| crystal | space group | system | theory | result |
|---|---|---|---|---|
| Ca3Ga5 | P21/m, No. 11 | neutral H at an interstitial site, 32-atom simulation cell | r2SCAN | mean density of states in a window of roughly ±0.4 eV centred on E_F 0.289 states/eV per atom |
| Co4PdAl5 | P4/mmm | (101) surface, 5.5 Å film | r2SCAN | workfunction 4.09 eV |